Simulation summary

Crystal	Space group	Functional	Remark	ΔH_f [eV/atom]
Zn2CdS3	P31m, trigonal	PBEsol	-	-0.75
Al2B3As3Sb2	Imm2, orthorhombic	rev-vdW-DF2	doubtful: it includes the strain energy of another functional's geometry	0.19